Computed values

conversion of adsorbed CH3NC and adsorbed oxygen into adsorbed CH2NC and adsorbed OH on Mo(111) by harmonic transition-state theory on r2SCAN+rVV10//rev-vdW-DF2 (remark: the same calculation in rev-vdW-DF2 missed its lab check on barriers) -> common logarithm of the rate constant of the forward reaction in s⁻¹ per site, at 200 °C and unit coverages 0.2, common logarithm of the rate constant of the forward reaction in s⁻¹ per site, at 300 °C and unit coverages 2.3, common logarithm of the rate constant of the forward reaction in s⁻¹ per site, at 400 °C and unit coverages 3.7, log10 of the reverse rate constant in s⁻¹ at 300 °C, per site at unit coverages 6.5
the reaction CCHCHCHCCH2CH2CHO* + O* → CCHCHCHCCH2CH2CO* + OH* on Rh(111) by harmonic transition-state theory on r2SCAN+rVV10//rev-vdW-DF2 (remark: the same calculation in rev-vdW-DF2 missed its lab check on barriers; the slab's lower magnetic state isn't used) -> common logarithm of the rate constant of the forward reaction in s⁻¹ per site, at 200 °C and unit coverages 2.8, common logarithm of the rate constant of the forward reaction in s⁻¹ per site, at 300 °C and unit coverages 4.6, common logarithm of the rate constant of the forward reaction in s⁻¹ per site, at 400 °C and unit coverages 6.0, log10 of the reverse rate constant in s⁻¹ at 300 °C, per site at unit coverages 0.0
CCCCC* → CCCC* + C* on Si-terminated NiSi2(111) by harmonic transition-state theory on rev-vdW-DF2 (remark: this method missed its lab check on barriers; the surface itself rearranges) -> log10 k_fwd (s⁻¹) at 200 °C -6.1, log10 k_fwd (s⁻¹) at 300 °C -2.9, log10 k_fwd (s⁻¹) at 400 °C -0.7, log10 of the reverse rate constant in s⁻¹ at 300 °C, per site at unit coverages 7.8
reaction Ru(CH2CHCHCH2)(PhEt)* + O* → Ru(CH2CHCCH2)(PhEt)* + OH* on Ru(10-15), PhEt: ethylbenzene by harmonic transition-state theory on optB88-vdW//rev-vdW-DF2 (remark: the same calculation in rev-vdW-DF2 missed its lab check on barriers) -> common logarithm of the rate constant of the forward reaction in s⁻¹ per site, at 200 °C and unit coverages -10.1, common logarithm of the rate constant of the forward reaction in s⁻¹ per site, at 300 °C and unit coverages -6.1, common logarithm of the rate constant of the forward reaction in s⁻¹ per site, at 400 °C and unit coverages -3.4, log10 of the reverse rate constant in s⁻¹ at 300 °C, per site at unit coverages -13.1
the reaction Ta((CH3)3CNH)N* → Ta((CH3)3CN)N* + H* on N-terminated ε-TaN(10-11) by harmonic transition-state theory on optB88-vdW//rev-vdW-DF2 (remark: the same calculation in rev-vdW-DF2 missed its lab check on barriers; the barrier may be too low, as DFT didn't follow the whole path) -> log10 k_fwd (s⁻¹) at 200 °C 5.1, log10 k_fwd (s⁻¹) at 300 °C 6.7, log10 k_fwd (s⁻¹) at 400 °C 7.8, log10 of the reverse rate constant in s⁻¹ at 300 °C, per site at unit coverages -1.7
the reaction SiCl4* → SiCl3* + Cl* on W(110) by harmonic transition-state theory on optB88-vdW//rev-vdW-DF2 (remark: the same calculation in rev-vdW-DF2 missed its lab check on barriers; the saddle is mainly another motion than the bond's breaking) -> log10 k_fwd (s⁻¹) at 200 °C 11.3, log10 k_fwd (s⁻¹) at 300 °C 11.5, log10 k_fwd (s⁻¹) at 400 °C 11.6, log10 of the reverse rate constant in s⁻¹ at 300 °C, per site at unit coverages -10.8, log10 of the reactive uptake coefficient per gas-surface collision at T = 300 °C -0.1
the reaction Ir(CH3CH(CH2)CH3)F5* → Ir(CH3C(CH2)CH3)F5* + H* on Al/Ir-terminated IrAl(110) by harmonic transition-state theory on rev-vdW-DF2 (remark: this method missed its lab check on barriers; a bond is so stretched that an adsorbate may be little more than its pieces) -> log10 k_fwd (s⁻¹) at 200 °C 6.7, log10 k_fwd (s⁻¹) at 300 °C 7.8, log10 k_fwd (s⁻¹) at 400 °C 8.6
SiHI2* → SiI2* + H* on the Si-terminated Mo3Si(110) surface by harmonic transition-state theory on rev-vdW-DF2 (remark: this method missed its lab check on barriers) -> log10 k_fwd (s⁻¹) at 200 °C 6.8, log10 k_fwd (s⁻¹) at 300 °C 7.9, log10 k_fwd (s⁻¹) at 400 °C 8.7, log10 of the reverse rate constant in s⁻¹ at 300 °C, per site at unit coverages 9.3
the reaction AlH(CH3)2* → AlH(CH3)* + CH3* on Al-terminated θ-CuAl2(001) precovered with 2.2 acac per nm², 1.83 nm² cell, acac: acetylacetonate by harmonic transition-state theory on RPBE//rev-vdW-DF2 (remark: the surface itself rearranges; the layer rearranges into a lower form than its reference; the layer has a lower arrangement that the search missed; counts from the reactant's rearranged layer) -> log10 k_fwd (s⁻¹) at 200 °C 9.3, log10 k_fwd (s⁻¹) at 300 °C 10.1, log10 k_fwd (s⁻¹) at 400 °C 10.6
elementary step Al(N(CH3)2)2* + RuCl4* → Al(N(CH3)2)2Cl* + RuCl3* over RuAl(100) with Al termination by harmonic transition-state theory on optB88-vdW//rev-vdW-DF2 (remark: the same calculation in rev-vdW-DF2 missed its lab check on barriers; close to its periodic image, so may depend on the cell's size) -> common logarithm of the rate constant of the forward reaction in s⁻¹ per site, at 200 °C and unit coverages 12.3, common logarithm of the rate constant of the forward reaction in s⁻¹ per site, at 300 °C and unit coverages 12.3, common logarithm of the rate constant of the forward reaction in s⁻¹ per site, at 400 °C and unit coverages 12.4
Al(CH3)2ClF* → Al(CH3)2Cl* + F* on the Al-terminated Al3Ti(110) surface by harmonic transition-state theory on r2SCAN+rVV10//rev-vdW-DF2 (remark: the same calculation in rev-vdW-DF2 missed its lab check on barriers) -> log10 k_fwd (s⁻¹) at 200 °C 0.7, log10 k_fwd (s⁻¹) at 300 °C 2.9, log10 k_fwd (s⁻¹) at 400 °C 4.5
the reaction Ni(iPr-amd)2* → Ni(CH3CH(CH3)NC(CH2)NCH(CH3)CH3)(iPr-amd)* + H* on Ni/Si-terminated NiSi(111) precovered with 2.6 Si per nm², 1.54 nm² cell, iPr-amd: N,N'-diisopropylacetamidinate by harmonic transition-state theory on optB88-vdW//rev-vdW-DF2 (remark: the same calculation in rev-vdW-DF2 missed its lab check on clean surfaces' barriers; the surface itself rearranges; the layer rearranges into a higher form than its reference, and a lower one may exist; may be too fast, as any rise to the separated fragments isn't counted) -> log10 k_fwd (s⁻¹) at 200 °C -11.9, log10 k_fwd (s⁻¹) at 300 °C -7.6, log10 k_fwd (s⁻¹) at 400 °C -4.6
the reaction CH3C(CH2)CH2* → tmm* + H* on Cu(111), tmm: trimethylenemethane by harmonic transition-state theory on r2SCAN+rVV10//rev-vdW-DF2 (remark: the same calculation in rev-vdW-DF2 missed its lab check on barriers) -> log10 k_fwd (s⁻¹) at 200 °C 3.6, log10 k_fwd (s⁻¹) at 300 °C 5.1, log10 k_fwd (s⁻¹) at 400 °C 6.2, log10 of the reverse rate constant in s⁻¹ at 300 °C, per site at unit coverages 6.7
reaction SiI* → I* + Si* on Mo/Si-terminated tetragonal MoSi2(110) by harmonic transition-state theory on rev-vdW-DF2 (remark: this method missed its lab check on barriers; no saddle, as the path falls straight to the products) -> log10 k_fwd (s⁻¹) at 200 °C 11.9, log10 k_fwd (s⁻¹) at 300 °C 12.0, log10 k_fwd (s⁻¹) at 400 °C 12.0, log10 of the reverse rate constant in s⁻¹ at 300 °C, per site at unit coverages 8.8
loss of one Cl atom from adsorbed Ti(NH3)Cl4 to the N/Ti-terminated TiN(100) surface, leaving Ti(NH3)Cl3* and Cl* by harmonic transition-state theory on r2SCAN+rVV10//rev-vdW-DF2 (remark: the same calculation in rev-vdW-DF2 missed its lab check on barriers) -> log10 k_fwd (s⁻¹) at 200 °C 2.2, log10 k_fwd (s⁻¹) at 300 °C 4.0, log10 k_fwd (s⁻¹) at 400 °C 5.3
the reaction SiH3Cl* → SiH2Cl* + H* on Si-terminated NbSi2(10-12) by harmonic transition-state theory on r2SCAN+rVV10//rev-vdW-DF2 (remark: the same calculation in rev-vdW-DF2 missed its lab check on barriers) -> log10 k_fwd (s⁻¹) at 200 °C 13.0, log10 k_fwd (s⁻¹) at 300 °C 13.1, log10 k_fwd (s⁻¹) at 400 °C 13.1, log10 of the reverse rate constant in s⁻¹ at 300 °C, per site at unit coverages 8.1, log10 of the reactive uptake coefficient per gas-surface collision at T = 300 °C 0.0
reaction Ir(cod)(Cp)* + O* → Ir(cyclo[CCHCHCHCH])(cod)* + OH* on Ir(111), cod: 1,5-cyclooctadiene by harmonic transition-state theory on rev-vdW-DF2 (remark: this method missed its lab check on barriers; a lower path, on which other bonds change too, may exist; only an estimate, as no saddle converged) -> common logarithm of the rate constant of the forward reaction in s⁻¹ per site, at 200 °C and unit coverages 6.0, common logarithm of the rate constant of the forward reaction in s⁻¹ per site, at 300 °C and unit coverages 7.2, common logarithm of the rate constant of the forward reaction in s⁻¹ per site, at 400 °C and unit coverages 8.2, log10 of the reverse rate constant in s⁻¹ at 300 °C, per site at unit coverages -14.0
Al(CH3)I2* → AlI2* + CH3* on Al/Sc-terminated Al3Sc(111) by harmonic transition-state theory on r2SCAN+rVV10//rev-vdW-DF2 (remark: the same calculation in rev-vdW-DF2 missed its lab check on barriers) -> log10 k_fwd (s⁻¹) at 200 °C 2.0, log10 k_fwd (s⁻¹) at 300 °C 3.7, log10 k_fwd (s⁻¹) at 400 °C 4.9, log10 of the reverse rate constant in s⁻¹ at 300 °C, per site at unit coverages 7.7, log10 of the reactive uptake coefficient per gas-surface collision at T = 300 °C 0.0
Co(C2H5)Cl* → CoCl* + C2H5* on Al/Co-terminated CoAl(110) by harmonic transition-state theory on optB88-vdW//rev-vdW-DF2 (remark: the same calculation in rev-vdW-DF2 missed its lab check on barriers; the program warned about an electronic state) -> log10 k_fwd (s⁻¹) at 200 °C 10.0, log10 k_fwd (s⁻¹) at 300 °C 10.3, log10 k_fwd (s⁻¹) at 400 °C 10.6, log10 of the reverse rate constant in s⁻¹ at 300 °C, per site at unit coverages 8.6
loss of one H atom from adsorbed CH3CCH3 to the Co/Si-terminated CoSi(100) surface, leaving CH3CCH2* and H* by harmonic transition-state theory on rev-vdW-DF2 (remark: this method missed its lab check on barriers) -> log10 k_fwd (s⁻¹) at 200 °C 11.3, log10 k_fwd (s⁻¹) at 300 °C 11.7, log10 k_fwd (s⁻¹) at 400 °C 12.0, log10 of the reverse rate constant in s⁻¹ at 300 °C, per site at unit coverages 9.9
the reaction OH* → H* + O* on Al-terminated γ-TiAl(110) by harmonic transition-state theory on r2SCAN+rVV10//rev-vdW-DF2 (remark: the same calculation in rev-vdW-DF2 missed its lab check on barriers; the slab's lower magnetic state isn't used) -> log10 k_fwd (s⁻¹) at 200 °C 8.4, log10 k_fwd (s⁻¹) at 300 °C 9.2, log10 k_fwd (s⁻¹) at 400 °C 9.7, log10 of the reverse rate constant in s⁻¹ at 300 °C, per site at unit coverages -3.6
the reaction Mo(NH2)(OH)* + H* → Mo(NH2)* + H2O* on Mo/N-terminated β-Mo2N(001) by harmonic transition-state theory on optB88-vdW//rev-vdW-DF2 (remark: the same calculation in rev-vdW-DF2 missed its lab check on barriers; the program warned about an electronic state; a much lower path may exist) -> common logarithm of the rate constant of the forward reaction in s⁻¹ per site, at 200 °C and unit coverages -12.3, common logarithm of the rate constant of the forward reaction in s⁻¹ per site, at 300 °C and unit coverages -7.8, common logarithm of the rate constant of the forward reaction in s⁻¹ per site, at 400 °C and unit coverages -4.6
elementary step SiClN(CH3)2* → N(CH3)2* + SiCl* on Si-terminated PtSi(011) (b < a < c setting) by harmonic transition-state theory on optB88-vdW//rev-vdW-DF2 (remark: the same calculation in rev-vdW-DF2 missed its lab check on barriers) -> log10 k_fwd (s⁻¹) at 200 °C 8.2, log10 k_fwd (s⁻¹) at 300 °C 9.1, log10 k_fwd (s⁻¹) at 400 °C 9.7, log10 of the reverse rate constant in s⁻¹ at 300 °C, per site at unit coverages 6.8